Computed values

A freestanding sheet of monoclinic copper sulphate (CuSO4) (P21/m) (1 monolayer) was studied in rVV10 (remark: not the ground state), where its VBM depth below vacuum equals 7.39 eV.
Within DFT-HSE06, the (100) surface of RbNa2NiO2 (I4/mmm) (6.9 Å film) is found to have a VBM depth below vacuum of 3.20 eV.
Within DFT-PBEsol, the tetragonal Y3PSb2(100) surface (I4/mmm) (4.2 Å slab) is found to have a VBM depth below vacuum of 4.03 eV.
Within DFT (LDA), the monoclinic InGa3AlP5(010) surface (Cm) (5.9 Å slab) is found to have a VBM depth below vacuum of 5.64 eV.
A (100)-oriented surface of tetragonal zinc orthosilicate (Zn2SiO4) (I-42m) (11.8 Å slab) was studied in DFT-PBEsol, where its VBM depth below vacuum equals 7.77 eV.
A freestanding sheet of rhombohedral Th2S2SeH2 (R-3m) (2-layer stack) was studied in r2SCAN+rVV10, where its VBM depth below vacuum equals 7.46 eV.
Within DFT-PBEsol, the orthorhombic Al3PAs2(010) surface (Cmc21) (10.3 Å slab) is found to have a VBM depth below vacuum of 5.48 eV.
A (10-10)-oriented surface of rhombohedral barium zirconium oxide (BaZrO3) (R-3c) (6.8 Å slab) was studied in DFT-HSE06, where its VBM depth below vacuum equals 6.45 eV.
Within HISS, the rhombohedral Ga4BP5(11-20) surface (R3m) (7.4 Å slab) is found to have a VBM depth below vacuum of 6.07 eV.
Within r2SCAN+rVV10, a freestanding sheet of monoclinic ZrTi2Sn2S10 (C2/m) (2-layer stack) is found to have a VBM depth below vacuum of 6.73 eV.
A (010)-oriented surface of orthorhombic tin(II) oxide (SnO) (P212121) (5.4 Å slab) was studied in sX-LDA, where its VBM depth below vacuum equals 5.72 eV. In the lab, SnO (P4/nmm) shows an ionisation energy of 4.65 eV (film, p-type, measured in air, photoelectron spectroscopy in air).
A sheet of Sn2ZnO3 (Pmn21) (1 layer) was studied in HSE12, where its VBM depth below vacuum equals 5.87 eV.
The (100) surface of Sr2AlGeAs (P21/m) (14.6 Å film) was studied in DFT-PBEsol, where its VBM depth below vacuum equals 3.11 eV.
Within DFT-r2SCAN, the (11-20) surface of CuIrS2 (R-3m) (10.7 Å film) is found to have a VBM depth below vacuum of 5.33 eV.
Within r2SCAN+D3(BJ)-ATM, the tetragonal GaAl2BN4(100) surface (I-4) (10.6 Å slab) (remark: doubtful: a missing or small moment may come from starting with too little spin, or none) is found to have a VBM depth below vacuum of 6.01 eV.
the tetragonal Pb4GeTe5(110) surface (I4) (14.2 Å slab) was studied in DFT-HSE06, where its VBM depth below vacuum equals 4.80 eV.